First-principles data

Formula	Symmetry	Case	Functional	Remark	Result
B3 aluminum arsenide	-	H at an interstitial site, charge +1, atom: Al with 1 H at 1.84 Å and 3 As at 2.40 Å, 1.8 Å from the defect	PBEsol ΔSCF on r2SCAN geometries	such values missed their lab check, which had only other elements	ΔBE(Al 2p) vs. defect-free bulk 0.74 eV
free-standing slab model of the anatase (I41/amd) TiO$_{2}$ (001) surface containing 6 cation layers	-	2×2 cell, with 6 HF taken up on each face per 57 Å² cell	one-shot HSE06 on r2SCAN+rVV10 orbitals and geometries	not checked against measurements; some molecules are loosely bound and turn easily; sensitive to the arrangement of H; the k-mesh can miss a band edge	mean IE of the two faces 8.53 eV
α-quartz SiO$_{2}$(0001) surface with a geminal silanol density of 9.7 nm⁻²	-	ordered monolayer of the silanetriol C6H8O3Si (O-H* + R-Si(OH)3 → O-Si(OH)2R* + H2O, R = phenyl), 3.25 molecules per nm², 2 per cell	r2SCAN+rVV10 on rev-vdW-DF2 geometries	not checked against measurements; the silanes aren't cross-linked	ΔE$_{rxn}$ per molecule (vs uncoated surface + gas, negative if favourable) -0.72 eV
zinc-blende GaP	F-43m	interstitial Ta	DD-RSH-CAM	a lower state may be missing; this method missed its lab check on levels	ZPL position for electron capture by a center of charge +2 1.24 eV; relaxation energy for electron capture in charge state +2 0.16 eV; ⟨ħω⟩ (e⁻ capture, initial q = +2) 29 meV; lower bound to the Huang-Rhys S factor for electron capture at a centre in charge state +2 5.5; classical energy barrier to non-radiative electron capture by the defect in charge state +2 1.79 eV; E$_{em}$ (radiative e⁻ capture, initial charge +2) 1.08 eV
two H atoms trapped in an O vacancy in low-density amorphous InGaZnO$_{4}$ (ρ = 4.75 g/cm³)	-	-	HISS	a learned potential made the glass; not checked against measurements; a larger cell would probably lower r2SCAN's barrier at some sites	between-site standard deviation of the lowest one-step barrier height ΔE‡ for converting a pair of M–H species to H$_{2}$ (net charge 0) 0.30 eV; s.d. among sites of the barrier for the easiest single hop taking two metal-bound hydrogen atoms to one metal-bound hydrogen atom and an OH group (defect charge 0) 0.47 eV
Ni2Al3	P-3m1	jump of one host Ni atom into a neighboring Ni vacancy, 2.72 Å jump with fractional vector 0.33, 0.67, -0.29	PBEsol	not checked against measurements	energy barrier E$_{b}$ 2.65 eV
tetragonal (P42/nmc) phase of ZrO$_{2}$ doped with Ga on 6.25% of cation sites, with 1.56% of the O sites vacant for charge compensation	-	clamped to the polar phase's (111) plane at +1% biaxial strain, in its own lowest orientation, one quasi-random Zr30Ga2O63 cell	r²SCAN	the same calculation in r2SCAN+rVV10 missed its lab check	ε$_{r}$^S (static, mean) 52.9; zero-frequency out-of-plane permittivity, strain-clamped, with the fourfold axis roughly 55° from the film normal 38.1; lowest principal static κ at fixed strain 19.2; intermediate principal static κ at fixed strain 51.6; largest eigenvalue of the static dielectric tensor at fixed strain 87.8
gas-phase dissociative electron attachment e⁻ + Pd(allyl)F → PdF + allyl⁻	-	-	r2SCAN-D4//ωB97X-D3(BJ)	not checked against measurements	thermochemical threshold E$_{th}$(0 K) 2.67 eV
NH$_{2}$ on CH$_{2}$CHCH$_{2}$-precovered Mo(110) (2.7 CH$_{2}$CHCH$_{2}$/nm²)	-	1.12 nm² cell	r2SCAN+rVV10//rev-vdW-DF2	the same calculation in rev-vdW-DF2 missed its lab check on clean surfaces	E$_{form}$ using NH$_{3}$ gas and H$_{2}$ gas as references -1.16 eV; weakening of adsorption relative to the clean surface (positive if weaker) 0.14 eV
a-HfO$_{2}$ with an OH site density of 6.7 sites/nm²	-	reaction [C4H9S]* + HfCl4 → Cl* + [C4H9S]HfCl3 at a full inhibitor layer of butanethiol (bound by BuSH + OH* → C4H9S* + H2O; 3.3 per nm²), less one molecule per cell,, 1.19 nm² cell	optB88-vdW//r2SCAN+rVV10	not checked against measurements; one patch of a glass that a learned potential made; the separated products may be too high	reaction energy from the separated reactants to the separated products 0.67 eV
elementary step Ta(NH$_{2}$)F$_{2}$* → Ta(NH$_{2}$)F* + F* on the N-terminated (10-11) surface of ε-phase TaN	-	-	RPBE//rev-vdW-DF2	-	E$_{TS}$ − E$_{IS}$, with the adsorbed reactant as initial state 0.39 eV
In in place of one Al atom 1.1 Å below the Al-terminated Al3Ti(110) surface	-	-	rev-vdW-DF2	-	vertical position of In above the clean surface's outermost atoms -0.82 Å; distance of In from the ideal lattice position 0.29 Å; In–Ti NN distance 2.77 Å; In–Al NN distance 2.79 Å; QTAIM charge of In -0.80 e; Δr$_{max}$ (host atoms) 0.13 Å